formula; space group; system; theory; remark; result
bare Ru(0001); -; Si atom (bonded to 4 O) of intact adsorbed Si(OEt)4, coverage 0.99 per nm²; r²SCAN ΔSCF on r²SCAN+rVV10 geometries; "its lab check passed, but had no case like this; the hole is probably overscreened in this small cell"; EB(Si 2p3/2) (EF = 0, calibrated to one experimental line) 103.53 eV
isolated neutral Mg–Tl atom pair; -; lowest electronic state found, positive when Tl carries the partial positive charge; scalar-relativistic r²SCAN; -; "net electric dipole at a pair distance of 2 Å -0.28 D; net electric dipole at a pair distance of 2.2 Å -0.52 D; net electric dipole at a pair distance of 2.4 Å -0.67 D; net electric dipole at a pair distance of 2.6 Å -0.74 D; net electric dipole at a pair distance of 2.8 Å -0.75 D"
a-In–Ga–Zn–O with cation ratio In:Ga:Zn = 2:1:1; -; "O atom (bonded to 1 In, 1 Ga and 2 Zn; 3.26 Å from the defect) at an O vacancy (charge +2; the missing O was bonded to 3 In and 1 Zn; nearest metals In at 2.4 Å, Zn at 2.5 Å, In at 2.6 Å, In at 2.6 Å and In at 3.4 Å)"; LAK on r²SCAN geometries; "such values missed their lab check; a learned potential made the glass"; ¹⁷O quadrupole coupling constant (C_Q) 2.16 MHz
[Cu(C2O4)(H2O)4] in water; -; "octahedral, doublet, ligand bound by 2 carboxyl O; ligand, in any protonation state: oxalate"; ωB97M-V/SMD//B3LYP-D4 with no outer waters; -; "smallest Wiberg bond index for carboxy O atoms bound to Cu 0.23; largest copper–carboxyl oxygen Wiberg bond order 0.24; lowest Wiberg index between copper and an aqua ligand 0.06; largest Cu–O(water) Wiberg bond index 0.15"
the gas-phase dissociation RuCpEt⁺ → RuCp⁺ + C2H5; -; -; ωB97M-V//ωB97X-D3(BJ); not checked against measurements; 0 K dissociation energy 2.27 eV
AlMe3 adsorbed on bare β-Si3N4(10-10); -; coverage 0.76 per nm², reacted: split into AlCH3 (on N) and 2 × CH3 (on Si), 2 Al-C bonds opened; r²SCAN+rVV10; not checked against measurements; reactive adsorption energy (against half a free Al2Me6 molecule) -7.75 eV
gas-phase dissociative electron attachment e⁻ + Ir(thd)(CO) → Ir(CO)⁻ + thd; -; thd: 2,2,6,6-tetramethyl-3,5-heptanedionato; B2GP-PLYP-D3(BJ)//ωB97X-D3(BJ); not checked against measurements; 0 K thermochemical limit for the reaction 2.36 eV
Fe_Ga substitutional defect at the 180° DW on (10-10) in wz-GaN; -; IDB* (zigzag) domain wall, total defect charge q = 0, one per 99 Å² of wall area; r²SCAN+rVV10; not checked against measurements; "binding energy of the defect to the domain wall, positive for attraction 0.073 eV; abs(E_domain 1 − E_domain 2) of the defect 0.000 eV"
H–I bond cleavage in adsorbed HI, leaving H* and I*, on tetragonal WSi2(112) with Si termination; -; -; RPBE//rev-vdW-DF2; not checked against measurements; reaction energy for separately adsorbed reactants and products -1.87 eV
vapor-phase ligand metathesis of TaCl5 with SiH2I2 giving TaCl4I and SiH2ClI; -; -; transition-state theory with Eckart tunneling on CCSD(T)//ωB97X-D3(BJ); "not checked against measurements; its basis overbinds saddles with such heavy atoms, so the barrier is probably too low"; "log10 of the bimolecular rate constant in cm³/(molecule·s) at 100 °C (high-pressure limit) -24.4; log10 of the bimolecular rate constant in cm³/(molecule·s) at 200 °C (high-pressure limit) -22.5; log10 of the bimolecular rate constant in cm³/(molecule·s) at 300 °C (high-pressure limit) -21.2; log10 of the bimolecular rate constant in cm³/(molecule·s) at 400 °C (high-pressure limit) -20.3"
rhodium; Fm-3m, no. 225; substitutional Pd on the Rh site at the maximum of the generalized stacking fault energy (GSFE) curve for 1/6[11-2] slip on the (111) plane; DFT-r2SCAN; -; "Bader charge of Pd at the site nearest the fault plane -0.10 e; distance between palladium and its closest atom, for Pd on the site nearest the fault plane 2.663 Å; Bader charge on Pd in the bulk-like region far from the fault -0.09 e; distance between Pd and its closest neighboring atom, far from the fault 2.708 Å; relaxation volume Ω_rel in the bulk-like region distant from the fault 1.1 Å³"
abstraction TaBr5(g) + CH3(g) → TaBr4(g) + CH3Br(g); -; -; ωB97X-D3(BJ); -; "length of the reacting Ta–Br bond in the first reactant 2.46 Å; Mayer bond order of the reacting Ta-Br bond in the first reactant 1.15; Hirshfeld charge of Ta in the first reactant 0.48 e"
aqueous conversion of [Sn(OH)4(H2O)2] and C6H6O2 into [Sn(C6H4O2)(OH)2(H2O)2] with elimination of 2 H2O; -; ligand, in any protonation state: catecholate; DLPNO-CCSD(T)/CBS//B3LYP-D4 plus ωB97M-V/SMD solvation with no outer waters; not checked against measurements, and ωB97M-V/SMD's mean absolute error on binding constants is 8.1 log units; log K at 25 °C 6.1
otherwise H-terminated Ge(110); -; band of the Si-H stretch of SiH2 bonded to C and Ge (2 modes per cell) at the reacting site after the step SiH3CH3(g) → SiH2CH3* + H* (at two bonded surface atoms (bare Ge and bare Ge)), cell area 1.4 nm²; r²SCAN+rVV10; the product may have lower forms; "average interatomic distance in the bonds that stretch 1.486 Å; interatomic force constant along the bond axis, from the Cartesian Hessian 16.4 eV/Å²"
the gas-phase dissociative electron attachment e⁻ + RhCp(C2Me2)(CO) → RhCp(CO)⁻ + MeC≡CMe; -; C2Me2: 2-butyne; ωB97M-V//ωB97X-D3(BJ); not checked against measurements; 0 K thermochemical limit for the reaction 0.30 eV
bare W(110) slab; -; "reaction MoCl5 → MoCl4* + Cl* at a full inhibitor layer of trichloro(propyl)silane (bound by Si(nPr)Cl3 → SiC3H7* + 3 Cl*; 1.3 per nm²), lateral cell area 1.48 nm², under 10 Pa of gas"; transition-state theory on r²SCAN+rVV10; "not checked against measurements; from a constrained structure, not a true saddle; other bonds change too; the inhibitors move aside, over an unknown barrier; with estimated vibrations"; log10 kr (reverse reaction, kr in s⁻¹) at 400 °C 11.7
TiO2 anatase; -; monodomain epitaxial (101) film, misfit strain -1%, C2/m symmetry, ideal anatase cell setting, at 0 K and constant strain; DFT (LDA); the same calculation in r2SCAN+rVV10 missed its lab check; "average static dielectric constant 43.0; out-of-plane static κ 55.0; static dielectric tensor component εaa 57.1; b-axis static k value 45.4; static εr along c 26.6"
gas-phase elimination of atomic oxygen from NbO2(OH)⁺ yielding NbO(OH)⁺; -; -; ωB97M-V//ωB97X-D3(BJ); not checked against measurements; 0 K dissociation energy 3.87 eV
clean TiN (100) facet; -; "reaction [C2H5O]* + Hf(NMe2)4 → NMe2* + [C2H5O]Hf(NMe2)3 (Hf(NMe2)4 = tetrakis(dimethylamido)hafnium) at a full inhibitor layer of ethanol (bound by EtOH → C2H5O* + ½ H2; 6.7 per nm²), less one molecule per cell,, 1.78 nm² supercell"; r²SCAN+rVV10; -; "reacting Hf-O distance at the transition state 2.20 Å; reacting N-Ti distance at the transition state 2.07 Å; reacting Hf-N distance at the transition state 2.85 Å"
a-GaZnO (Ga:Zn = 5:1); -; "Ga atom (with a share of the trapped electrons; neighbours O at 1.88, 1.91 and 2.01 Å; nearest metal Ga at 2.64 Å; 1.57 Å from the defect) at an O vacancy (charge 0; the missing O was bonded to 3 Ga; nearest metals Ga at 1.6 Å, Ga at 1.6 Å, Ga at 2.3 Å, Ga at 3.3 Å and Ga at 3.7 Å)"; HSE06 on r²SCAN geometries; "such values missed their lab check; a learned potential made the glass"; "nuclear quadrupole coupling constant C_Q of ⁷¹Ga -23.5 MHz; quadrupole asymmetry parameter η 0.80"
MeNH2 adsorbed on bare C54-TiSi2(001); -; adsorbed without dissociation, 0.64/nm²; r²SCAN+rVV10; "not checked against measurements; the thin slab distorts; the surface is metastable, as it has a lower form"; energy of adsorption, negative when adsorption is favorable -1.51 eV
reduced-density amorphous InGaZnO4 (ρ = 4.75 g cm⁻³); -; "Ga atom (neighbours O at 1.84, 1.84 and 1.87 Å; H at 1.56 Å; nearest metal In at 2.99 Å; 1.56 Å from the defect) at interstitial H (charge -1; as H on metal; nearest metals Ga at 1.6 Å, Ga at 2.0 Å, Ga at 2.8 Å, Zn at 3.3 Å and In at 3.4 Å)"; r²SCAN ΔSCF; "not checked against measurements; a learned potential made the glass; usually not the lowest form at this charge; without the cell's charged background, about 0.2 eV higher per unit of positive charge"; EB(Ga 2p) − ⟨EB(Ga 2p, defect-free film)⟩ -0.32 eV
N in place of O at the 180° domain wall on (010) in polar orthorhombic (Pca21) HfO2; -; with the tetragonal pattern kept and the polar layers in register, charge -1, defect at (0.25, 0.75, 0.25) of the non-polar parent's cell, 3-fold O site, one defect per 53 Å² of wall; LDA on r²SCAN+rVV10 geometries; "not checked against measurements; the wall is held partway through a step, so it depends on the defects' spacing; uncorrected for its images' field, which can attract the wall"; binding energy of the defect to the domain wall, positive for attraction 0.265 eV
Li2CdPb; Fm-3m, no. 225; r²SCAN geometry; r²SCAN + Boltzmann transport with a constant relaxation time; "this method missed its lab check on Hall coefficients for a constant mean free path; the mean Hall coefficient's sign depends on the scattering that is assumed"; ordinary low-field Hall coefficient RH at 295 K (negative for electrons) -0.318 ×10⁻¹⁰ m³/C